{"compound": "W2Ir4CuNi", "space_group": "P4/nmm, No. 129", "system": "+3% biaxial strain in the (001) plane", "method": "PET-OMAD-S (machine-learned potential)", "volume [Å³ per atom]": 14.0}
{"compound": "CS2", "space_group": "Pbcn", "method": "HSE06+D3", "volume [Å³ per atom]": 30.3}
{"compound": "ferric telluride (Fe2Te3)", "space_group": "R-3, No. 148", "method": "SevenNet-0 (machine-learned potential)", "volume [Å³ per atom]": 20.8}
{"compound": "CoPd5", "space_group": "R32, No. 155", "system": "at 3 GPa", "method": "DFT (LDA)", "volume [Å³ per atom]": 13.5}
{"compound": "FeCoPt", "space_group": "P63/mmc", "system": "at 4.5 GPa", "method": "DFT-PBEsol", "volume [Å³ per atom]": 12.2}
{"compound": "Li3TaNb2Co3Al3", "space_group": "Cc, No. 9", "method": "SevenNet-0 (machine-learned potential)", "volume [Å³ per atom]": 13.6}
{"compound": "KBaMo6S6", "space_group": "P-6, No. 174", "method": "PET-OMAD-S (machine-learned potential)", "volume [Å³ per atom]": 20.3}
{"compound": "C2ClNO", "space_group": "P-1", "system": "at 0.5 GPa", "method": "rev-vdW-DF2", "volume [Å³ per atom]": 16.3}